Calculated properties

crystal, space group, system, method, result
Pd2AlO6, Pbcn, -, r2SCAN, volume 9.9 Å³/atom
tetragonal Cu2Hg3BeAl2Te8, "P-4, #81", hydrogen interstitial, "r2SCAN+rVV10, against HSE06's band edges", "defect's donor level, below the conduction-band bottom 0.85 eV; defect's acceptor level, above the valence-band top 0.56 eV; defect's deepest level, from the nearer band edge 0.56 eV; formation energy of interstitial H⁺ at the valence-band top 1.25 eV"
tetragonal Ba3Ta4O12, "P4/mmm, #123", -, r2SCAN, volume 13.8 Å³/atom
orthorhombic CdInF3, "Pnma, #62", (010)-oriented surface, r2SCAN+rVV10, surface energy 0.44 J/m2